First-principles data

YLu2ScO6 (space group R3), neutral Lu vacancy (site 2 of 2), 30-atom cell, from the pure elements / MACE-MPA-0 (machine-learned potential) / E_f 12.54 eV
trigonal C1 Hf2 N2 Ti1 (space group P-3m1, #164), neutral N-on-C antisite defect (N_C), relative to the pure elements, supercell of 24 atoms / PET-MAD-S 1.6 (machine-learned potential) / E_f -1.58 eV
tetragonal Au1 Pd14 Zr1 (space group P4/mmm, #123), neutral missing Pd atom (V_Pd) (site 2 of 5), relative to the pure elements, supercell of 32 atoms / r2SCAN / E_f 1.01 eV
inverse perovskite La3InN, neutral missing La atom (V_La), relative to the pure elements, supercell of 40 atoms / LDA (remark: doubtful: it includes the strain energy of another functional's geometry) / E_f 2.66 eV
Ba2Pt3ZnSi4 (space group P-4m2), neutral Zn-on-Pt antisite (5-fold site), 30-atom cell, from the pure elements / r2SCAN+D3(BJ)-ATM / E_f 1.68 eV
orthorhombic Fe1 Si1 Ti1 (space group Pnma, #62), neutral missing Fe atom (V_Fe), relative to the pure elements, supercell of 24 atoms / LDA (remark: doubtful: it includes the strain energy of another functional's geometry) / E_f 2.38 eV
InGa3Al3N7 (space group R3m), neutral Ga-on-Al antisite (site 3 of 3), 42-atom cell, from the pure elements / SevenNet-l3i5+D3(BJ) (machine-learned potential) / E_f 1.72 eV
rhombohedral C3 P2 Ti5 (space group R-3m, #166), neutral missing Ti atom (V_Ti) (site 2 of 3), relative to the pure elements, supercell of 40 atoms / HSE06 (remark: doubtful: it includes the strain energy of another functional's geometry) / E_f 6.05 eV
ZrPd14In (space group P4/mmm), neutral Pd vacancy (site 2 of 5), 32-atom cell, from the pure elements / r2SCAN+SOC (remark: doubtful: it includes the strain energy of another functional's geometry) / E_f 1.13 eV
hexagonal Ag1 Au3 (space group P6_3/mmc, #194), neutral missing Au atom (V_Au), 24-atom host supercell, Ag-rich regime / LDA / E_f 1.30 eV
tetragonal Ca2 Mg1 Ni4 Sb3 (space group P-4m2, #115), neutral interstitial Mg (Mg_i), relative to the pure elements, supercell of 30 atoms / BEEF-vdW (remark: doubtful: it includes the strain energy of another functional's geometry) / E_f 2.55 eV
Ga2B3P5 (space group Imm2), neutral B vacancy (site 2 of 2), 30-atom cell, from the pure elements / LDA (remark: doubtful: it includes the strain energy of another functional's geometry) / E_f 2.83 eV
AlB2-type ScZn2, neutral Zn-on-Sc antisite defect (Zn_Sc), 36-atom host supercell, Sc-rich regime / mBEEF (remark: doubtful: it includes the strain energy of another functional's geometry) / E_f 2.21 eV
SrRuIrO6 (space group P312), neutral F interstitial, 27-atom cell, from the pure elements / SCAN+rVV10 (remark: doubtful: it includes the strain energy of another functional's geometry) / E_f -0.61 eV
monoclinic Al1 Ga2 In3 N6 (space group P2, #3), neutral missing N atom (V_N) (next to 2 Ga and 2 In), relative to the pure elements, supercell of 24 atoms / r2SCAN / E_f 2.71 eV
triclinic Li1 Na3 O5 W1 (space group P-1, #2), neutral missing O atom (V_O) (site 4 of 5), relative to the pure elements, supercell of 40 atoms / HSE06 / E_f 5.52 eV
rhombohedral C1 Cr1 N1 Nb1 (space group R3m, #160), neutral N-on-C antisite defect (N_C), relative to the pure elements, supercell of 28 atoms / r2SCAN / E_f -1.10 eV
tetragonal C1 Co2 Mg1 Ru1 (space group P4/mmm, #123), neutral missing Mg atom (V_Mg), relative to the pure elements, supercell of 30 atoms / HSE06 (remark: doubtful: it includes the strain energy of another functional's geometry) / E_f 1.97 eV
tetragonal Cr1 Mg1 Pd6 (space group P4/mmm, #123), neutral missing Mg atom (V_Mg), relative to the pure elements, supercell of 32 atoms / PET-OMat-S (machine-learned potential) / E_f 3.14 eV
Fe2AlGe (space group P4/mmm), neutral Fe-on-Al antisite, 32-atom cell, from the pure elements / PBEsol / E_f 0.63 eV
tetragonal Ag2 Al2 Ba1 (space group P4/nmm, #129), neutral missing Ag atom (V_Ag) (4-fold site), relative to the pure elements, supercell of 30 atoms / MACE-MPA-0 (machine-learned potential) / E_f 0.55 eV
NbMo3Al2C2 (space group P3m1), neutral Al-on-Mo antisite (site 3 of 3), 32-atom cell, from the pure elements / PBEsol / E_f 1.04 eV
tetragonal Mg1 Se5 Zn4 (space group I-4, #82), neutral interstitial Se (Se_i), relative to the pure elements, supercell of 30 atoms / r2SCAN / E_f 2.01 eV
monoclinic O8 Si1 Ti3 (space group Pm, #6), neutral missing O atom (V_O) (site 4 of 8), relative to the pure elements, supercell of 24 atoms / HSE06 (remark: doubtful: it includes the strain energy of another functional's geometry) / E_f 4.15 eV